Al on Ti's site in a stack of orthorhombic Hf0.5Zr0.5O2 between TiN(111) electrodes with 5.6 more O per nm² (in the electrode's outer plane at interface 1, at a site bonded to 3 N + 3 O, 6.3×10¹³ per cm²) was studied in r²SCAN (remark: one site in one model), where its closest-neighbor bond length of the Al atom, to O equals 1.93 angstrom and its q_B(Al), the net Bader charge equals 2.56 e.
Within r²SCAN, the Al_Ti substitutional defect in the TiN(001)/m-HfO₂(010)/TiN(001) heterostructure (electrode termination layer at interface 1, bonded to 5 N and 1 O atoms, sheet density 9.4×10¹³/cm²) (remark: one site in one model) is found to have a closest-neighbor bond length of the Al atom, to O of 1.84 angstrom and a q_B(Al), the net Bader charge of 2.54 e.
Al on W's site in a stack of orthorhombic Hf0.5Zr0.5O2 between W(001) electrodes with 6.0 more O per nm² (electrode termination layer at interface 1, bonded to 2 O and 6 W atoms, sheet density 7.5×10¹³/cm²) was studied in r²SCAN (remark: one site in one model), where its closest-neighbor bond length of the Al atom, to O equals 1.82 angstrom and its q_B(Al), the net Bader charge equals 2.19 e.